clean Ir(111), ordered monolayer of the thiol C12H23F3S (R-SH → RS* + ½ H2, R = 12,12,12-trifluorododecyl), 3.14 molecules per square nanometre, with 1 in the computational cell
functional: rev-vdW-DF2
remark: not checked against measurements
work function of the uncoated surface: 5.79 eV

bare Al(111), ordered monolayer of the phosphonic acid C18H39O3P (R-PO(OH)2 → RPO3H* + ½ H2, R = octadecyl), 3.63 molecules per nm², 1 per cell
functional: BEEF-vdW on rev-vdW-DF2 geometries
remark: not checked against measurements
work function of the uncoated surface: 4.29 eV